Computed values

rev-vdW-DF2 run on (101) surface of α-cristobalite SiO2 with 4.9 Q³ silanols/nm², band of the O-H stretch of OH bonded to Ir and Si (one mode per cell) at the reacting site after the step O-H* + Ir(EtCp)(cod) → O-Ir(cod)* + EtCpH (cod = 1,5-cyclooctadiene), 1.6 nm² supercell (remark: such values missed their lab check in r2SCAN+rVV10; the product may have lower forms) finished: ν̃_harm = 3604 1/cm